Simulation summary

* BiSb [Pm-3m]: r2SCAN+SOC (remark: doubtful: it includes the strain energy of another functional's geometry) energy of mixing from Sb and Bi in the Im-3m structure 4.130 meV/atom